Simulation summary

Compound	Symmetry	Method	Remark	ΔE_mix vs. C2/m FrAg₂CuTe₂ and C2/m FrAg₂CuS₂ [meV per atom]
Fr2Ag4Cu2Te3S	Cm	LAK	doubtful: it includes the strain energy of another functional's geometry	4.980